DFT results

Task: estimate the GGA-PBEsol result for tetragonal Zr2WAl (P4/mmm).
Answer: elastic Debye temperature 329.6 K

Q: What does HSE give for orthorhombic HfV2N2 (Immm)?
A: The elastic Debye temperature is 575.2 K.

Q: What does BEEF-vdW give for tetragonal Sr2PbO4 (I4/mmm)?
A: The elastic Debye temperature is 360.1 K.

Task: estimate the LDA result for tetragonal FePtAl2 (P4/mmm).
Answer: elastic Debye temperature 445.4 K

Task: estimate the PET-MAD-S 1.6 (machine-learned potential) result for hcp Al.
Answer: elastic Debye temperature 435.3 K
As measured, Al (phase not stated) has a Debye temperature of 398 K (32.4 K, calorimetric, from T^3 law at one temperature).

Q: What does HSE give for tetragonal Nb2Co2GaBi (I-42d)?
A: The elastic Debye temperature is 390.2 K.

Q: What does MACE-MPA-0 (machine-learned potential) give for monoclinic V3Ru2 (C2/m)?
A: The elastic Debye temperature is 461.8 K.

Q: What does GGA-PBEsol give for hexagonal VB2?
A: The elastic Debye temperature is 1160 K.
As measured, it has a Debye temperature of 880 K.

Task: estimate the EAM (force field) result for orthorhombic NiAgCu6 (Pmm2).
Answer: elastic Debye temperature 245.5 K

Task: estimate the PET-OMat-S (machine-learned potential) result for rhombohedral Mn2MoN (R-3m) (remark: not the ground state).
Answer: elastic Debye temperature 317.1 K

Q: What does GGA-PBEsol give for monoclinic ZrNiSi3 (P2/m)?
A: The elastic Debye temperature is 577.4 K.

Task: estimate the GGA-PBEsol result for orthorhombic Zr3TiO8 (Cmmm).
Answer: elastic Debye temperature 634.2 K

Task: estimate the GGA-PBEsol result for orthorhombic RhCu2 (Cmcm) (in the NiCu2 lattice).
Answer: elastic Debye temperature 417.1 K

Q: What does r²SCAN give for monoclinic Cs2PdIClBr2 (Pm)?
A: The elastic Debye temperature is 114.7 K.

Q: What does GGA-PBEsol give for GaHfZr2N4 (P2/m) (on the lattice of ScHfZr2N4)?
A: The elastic Debye temperature is 520.1 K.

Task: estimate the GGA-PBEsol result for orthorhombic NbCr2InB4 (Pmmm).
Answer: elastic Debye temperature 601.7 K

Q: What does LDA give for MgIrRuNiC (Pmmm)?
A: The elastic Debye temperature is 478.7 K.

Q: What does r²SCAN give for tetragonal VGe2 (I4/mmm)?
A: The elastic Debye temperature is 526.2 K.

Q: What does GGA-PBEsol give for orthorhombic Al2NbW5 (Cmmm)?
A: The elastic Debye temperature is 316.6 K.

Task: estimate the HSE result for trigonal Hf2C (P-3m1) (in the Ta2C lattice).
Answer: elastic Debye temperature 383.2 K

Q: What does r²SCAN give for tetragonal Nb2VMo (P4/mmm)?
A: The elastic Debye temperature is 250.4 K.

Task: estimate the GGA-PBEsol result for cubic FeRu2Ga (Fm-3m) (at 6 GPa).
Answer: elastic Debye temperature 477.3 K

Task: estimate the GGA-PBEsol result for tetragonal Bi2Sb4O8BrCl (I4/mmm).
Answer: elastic Debye temperature 303.4 K

Q: What does LDA give for trigonal PbBiPO6 (P312)?
A: The elastic Debye temperature is 333.9 K.

Q: What does MACE-MPA-0+D3(BJ) (machine-learned potential) give for orthorhombic Cu2MnI4 (Fmm2)?
A: The elastic Debye temperature is 147.9 K.

Task: estimate the r²SCAN result for Hf2MoPt (P4/mmm).
Answer: elastic Debye temperature 273.2 K

Q: What does GGA-PBEsol give for half-Heusler MnPtSn?
A: The elastic Debye temperature is 209.7 K.

Q: What does r²SCAN give for orthorhombic BiTaO4 (Cmc21)?
A: The elastic Debye temperature is 304.6 K.

Task: estimate the SG4 result for GaAlAs2 (C2/m).
Answer: elastic Debye temperature 335.1 K

Task: estimate the GGA-PBEsol result for rhombohedral RbK2Cu3As2 (R-3m).
Answer: elastic Debye temperature 209.9 K

Task: estimate the GGA-PBEsol result for gamma-PbGe4O9.
Answer: elastic Debye temperature 388.5 K

Task: estimate the rev-vdW-DF2 result for monoclinic Pb2HgS2Cl2 (C2/m).
Answer: elastic Debye temperature 136.5 K and hole mass (harmonic mean over directions) 1.622 m_e